Simulation summary

| Formula | Case | Functional | Remark | log₁₀ of uptake rate on TiN(100) over Si3N4 (lower limit, 150 °C) | Upper estimate of the log10 relative uptake rate, TiN (100) versus Si3N4, at 150 °C |
|---|---|---|---|---|---|
| bare TiN(100) versus amorphous Si3N4 with 4.3 NH2 and 4.3 NH per nm² | initial uptake of (1-ethyl-1,4-cyclohexadiene)(ethylbenzene)ruthenium after the inhibitor butanethiol (100 Pa; a layer with a one-molecule gap in each cell wherever it stays), precursor at 10 Pa | transition-state theory on r²SCAN+rVV10 (no better than guessing on published processes) | this method missed its lab check on sticking probabilities; first steps on ideal surfaces, not a film's selectivity; one patch of a glass that a learned potential made; the limits are for a further step that takes 1 s or no time; the slab has a lower form; this approach missed its lab check on selectivity; uptake on Si3N4 is rough; uptake on TiN(100) may be too low | -33.0 | -30.8 |